amorphous Ga-Zn oxide (Ga:Zn = 1:1), Zn atom (bonded to 4 O at 1.88 to 2.07 Å), defect-free, quenched sample 7 / HSE06 on r²SCAN geometries (remark: such values missed their lab check; a learned potential made the glass; the sign means little, as η is near 1) / QCC C_Q for Zn-67 28.1 MHz
amorphous oxide of In and Zn in the atomic ratio 1:3, Zn atom (bonded to 4 O; 3.94 Å from the defect) at an O vacancy holding one H (charge -1; as H on metal; the missing O was bonded to 2 In and 2 Zn; nearest metals Zn at 1.9 Å, In at 1.9 Å, Zn at 2.1 Å, In at 2.4 Å and Zn at 2.7 Å) / HSE06 on r²SCAN geometries (remark: such values missed their lab check; a learned potential made the glass; it may ionize in a larger cell; metals trap two of the electrons, and in HSE06 such forms are almost never as stable as charge +1) / QCC C_Q for Zn-67 -12.3 MHz
amorphous In-Zn oxide (In:Zn = 1:2), Zn atom (bonded to 4 O; 3.98 Å from the defect) at an O vacancy holding one H (charge +1; as H on metal; the missing O was bonded to 1 In and 3 Zn; nearest metals Zn at 1.9 Å, Zn at 1.9 Å, In at 2.4 Å, Zn at 2.8 Å and In at 3.0 Å) / r2SCAN (remark: such values missed their lab check; a learned potential made the glass; includes a lasting rearrangement of the glass) / QCC C_Q for Zn-67 37.9 MHz / EFG asymmetry parameter η 0.25
amorphous oxide of Ga and Zn in the atomic ratio 1:5, Zn atom (bonded to 5 O; to 4 O without the defect; 3.73 Å from the defect) at an O vacancy holding two H (charge 0; as two H on metals; the missing O was bonded to 1 Ga and 3 Zn; nearest metals Ga at 1.6 Å, Zn at 2.1 Å, Zn at 2.2 Å, Zn at 3.0 Å and Zn at 3.5 Å) / r2SCAN (remark: such values missed their lab check; a learned potential made the glass; includes a lasting rearrangement of the glass) / QCC C_Q for Zn-67 15.2 MHz / EFG asymmetry parameter η 0.80
amorphous In-Ga-Zn oxide (In:Ga:Zn = 1:3:6), Zn atom (bonded to 5 O; to 4 O without the defect; 3.98 Å from the defect) at interstitial H (charge -1; as a hydroxyl; nearest metals Zn at 2.6 Å, Zn at 2.6 Å, Zn at 2.6 Å, Ga at 2.7 Å and Zn at 2.7 Å) / LAK on r²SCAN geometries (remark: such values missed their lab check; a learned potential made the glass; metals trap two of the electrons, and in HSE06 such forms are almost never as stable as charge +1; includes a lasting rearrangement of the glass; the sign means little, as η is near 1) / QCC C_Q for Zn-67 -13.7 MHz
amorphous In-Zn oxide (In:Zn = 1:5), Zn atom (bonded to 5 O; 3.55 Å from the defect) at interstitial H (charge -1; as a hydroxyl; nearest metals Zn at 2.4 Å, Zn at 2.4 Å, In at 2.6 Å, Zn at 2.7 Å and In at 2.9 Å) / HSE06 on r²SCAN geometries (remark: such values missed their lab check; a learned potential made the glass; it may ionize in a larger cell; metals trap two of the electrons, and in HSE06 such forms are almost never as stable as charge +1) / QCC C_Q for Zn-67 -16.8 MHz
amorphous oxide of Ga and Zn in the atomic ratio 2:1, Zn atom (bonded to 4 O; 2.49 Å from the defect) at interstitial H (charge -1; as a hydroxyl; nearest metals Ga at 2.4 Å, Zn at 2.5 Å, Ga at 2.7 Å, Zn at 2.8 Å and Ga at 2.9 Å) / HSE06 on r²SCAN geometries (remark: such values missed their lab check; a learned potential made the glass; metals trap two of the electrons; includes a lasting rearrangement of the glass; the sign means little, as η is near 1) / QCC C_Q for Zn-67 -32.7 MHz